Computed values

crystal, space group, case, theory, remark, average phonon-defect scattering rate at 0.5 THz due to the mass difference only [ns⁻¹], average phonon-defect scattering rate at 1 THz due to the mass difference only [ns⁻¹], average phonon-defect scattering rate at 1.5 THz due to the mass difference only [ns⁻¹], average phonon-defect scattering rate at 2 THz due to the mass difference only [ns⁻¹], average phonon-defect scattering rate at 3 THz due to the mass difference only [ns⁻¹], average phonon-defect scattering rate at 4 THz due to the mass difference only [ns⁻¹]
indium gallium zinc oxide, No. 160, "Be at the In position (Be_In), ordered approximant, charge state q = -1, with Be off-centering, 1 x 10^20 defects per cm³, electron–phonon scattering not included", PBEsol (partly with r²SCAN force constants) + T-matrix and Boltzmann transport, "the same calculation in r2SCAN missed its lab check on dopants that give free carriers; the real, disordered material conducts heat much less well", 0.014, 0.19, 0.99, 1.9, 11, 31